Calculated properties

HfO4Si [I41/amd, tetragonal], Zn interstitial defect; DD-RSH-CAM (remark: this charge state isn't settled); r_min(Zn–O), charge state q = +2 1.89 angstrom; r_min(Zn–O), charge state q = 0 1.82 angstrom; r_min(Zn–O), charge state q = -2 1.88 angstrom; r_min(Zn–O), charge state q = -4 1.87 angstrom